Simulation summary

r²SCAN+rVV10, from the optical spectrum gives In3SeS3 (space group R3m) an intraband plasma frequency of 3.42 eV. r2SCAN gives PmCu2BS4 (space group I-42m) a formation enthalpy of -1.01 eV per atom. HSE06 gives Ca2Hf5O12 (space group P-1, No. 2) a formation enthalpy of -3.52 eV per atom. Boltzmann equation in the hybrid HSE06 predicts that Na2LiTaNb2O6 (space group P3m1) (temperature: 300) has an average lattice thermal conductivity at 300 K from the Boltzmann transport equation (HSE06) of 21.10 W/(m·K), a HSE06 Boltzmann-transport lattice thermal conductivity κl along the poorest-conducting direction at 300 K of 2.67 W/(m·K), a ratio of maximum to minimum directional lattice thermal conductivity at 300 K from the Boltzmann transport equation with HSE06 of 11.37, an average phonon broadening relative to mode frequency at 300 K from the BTE with the HSE06 hybrid functional of 1.50 % and a relative coherence contribution to the lattice thermal conductivity at 300 K (BTE, HSE06) of 1.35 %. r²SCAN+D4 predicts that the hydrogen bromide(010) surface (space group Pnma, No. 62) has a surface formation energy of 0.07 J m⁻². HSE06 predicts that Li2AgPO4 (space group Pmn2_1, No. 31) has a volume per atom of 11.1 Å³/atom. r²SCAN+U predicts that Zn2Ni2PdPtO8 (space group P222_1, No. 17) has a modulus of elasticity in shear of 62 GPa and a modulus of elasticity of 167 GPa. r²SCAN+U predicts that WO3 (space group I-42d) has a clamped-ion dielectric permittivity ε(∞) of 4.36, a lowest optical phonon frequency of 8 cm^-1, a top of the phonon spectrum at Γ with the LO–TO correction applied of 1006 cm^-1, a maximum refractive index n over all polarization directions of 2.09 and a largest principal component of the Born dynamical charge on tungsten of 12.67 e. Experiment gives WO3 (P21/c) an electronic permittivity of 5 (300 K). Boltzmann equation in r²SCAN predicts that Fe2Ga3N5 (space group Imm2) (temperature: 300) has an average frequency-normalised phonon linewidth at 300 K (Boltzmann transport, r2SCAN) of 0.31 % and a relative coherence contribution to the lattice thermal conductivity at 300 K (BTE, r2SCAN) of 0.46 %. r2SCAN gives PtI2 (space group Pnnm) a modulus of elasticity in shear of 5 GPa and a modulus of elasticity of 13 GPa. HSE06 predicts that TaO(AsO4) (space group Pnma, No. 62) has a formation enthalpy of -2.13 eV per atom. r²SCAN+U+rVV10 gives NiAs2O6 (space group P-31m, No. 162) (temperature: 300) (remark: without scattering by spins) a lattice thermal conductivity along the most conductive direction at 300 K (BTE, r2SCAN+U) of 28.19 W/(m·K), an average κL at 300 K without isotope scattering (r2SCAN+U, phonon BTE) of 24.67 W/(m·K), a κL along a at 300 K (BTE, r2SCAN+U) of 28.19 W/(m·K), a b-axis κL at 300 K from the phonon BTE with r2SCAN+U of 28.19 W/(m·K) and a κL along c at 300 K (r2SCAN+U, phonon BTE) of 16.91 W/(m·K). PBEsol+DMFT at 600 K with no U on the anions predicts that Mn2PtO6 (space group Pbcn, No. 60) has a photon energy at which an insulator's DMFT absorption coefficient reaches 5 μm⁻¹ of 1.3 eV, an optical absorption coefficient α at λ = 633 nm (DMFT) of 22.1 per μm, a 633 nm optical reflectivity within DMFT of 34 %, a paramagnetic-phase gap from DMFT optics of 1.0 eV and a solar absorptance αs of the 200 nm insulating film (DMFT) of 74 %. r2SCAN gives the LuAl4C3N(11-20) surface (space group P3m1, No. 156) a surface formation energy of 2.33 J m⁻². r²SCAN+rVV10 predicts that the (110) surface of ScTe4 (space group P4/mcc) has a work function Φ of 4.89 eV. Boltzmann equation in PET-MAD, on a structure that the potential relaxed and DFT didn't predicts that PbSnGe2Te4 (space group R3m) (temperature: 300) has an average phonon thermal conductivity at 300 K from Boltzmann transport with an ML potential of 1.04 W/(m·K), a largest eigenvalue of the κl tensor at 300 K (MLIP + BTE) of 1.21 W/(m·K), a phonon thermal conductivity κph in the direction where it is lowest, from the Boltzmann equation with an ML potential at 300 K of 0.70 W/(m·K), a ratio of largest to smallest principal lattice thermal conductivity at 300 K from the phonon Boltzmann equation with a machine-learnt potential of 1.72, an isotopically pure mean κL at 300 K (MLIP, BTE) of 1.05 W/(m·K) and a mode-averaged relative phonon linewidth ⟨Γ/ω⟩ (MLFF + BTE, 300 K) of 3.61 %. a learned potential predicts that CuPd3O4 (space group Pmna, No. 53) (pair: Cu Pd) has a minimum MLIP antisite pair formation energy (cells relaxed with the MLIP, not with DFT) of 0.09 eV and an energy above the parent crystal of the most favorable other chemical ordering, from a machine-learning interatomic potential in cells optimized by it and not by DFT (smallest cells, or any if clearly below the parent) of 1 meV per atom. r2SCAN predicts that NaSr6In2O6 (space group I4/mmm, No. 139) has a modulus of elasticity in shear of 40 GPa and a modulus of elasticity of 99 GPa. r2SCAN gives the (21-34) surface of BaLaSbSe (space group R3m) a surface formation energy of 0.62 J m⁻². r²SCAN+U gives Mg4VO5 (space group R-3m, No. 166) a largest site-resolved magnetic moment of 2.18 μ_B, a magnetization of 0.00 T and an energy gain of the FM state over the most stable alternative spin configuration of -318 meV per magnetic atom. r2SCAN gives the magnesium cobaltite(001) surface (space group P4_122, No. 91) a surface formation energy of 1.51 J m⁻². r2SCAN gives Ba4Ca2NdAgHf8O24 (space group P1, No. 1) a volume per atom of 13.8 Å³/atom. r²SCAN+rVV10, at 300 K with vibrations predicts that BaNi2 (space group P21/m) has an equilibrium volume at 300 K (r2SCAN + phonons) of 27.85 Å³/atom. r²SCAN, quasi-harmonic to first order predicts that PtGeO4 (space group P2/m, No. 10) has a direction-averaged linear expansion coefficient αL(300 K) computed with the r2SCAN functional of 5.0 ppm/°C, a linear thermal expansivity α averaged from 300 K to 1000 K using the r2SCAN meta-GGA of 6.6 ppm/°C, a r2SCAN-calculated mean Grüneisen constant at 300 K of 1.26 and a constant-volume thermal pressure coefficient at 300 K from the r2SCAN functional of 3.61 MPa/K.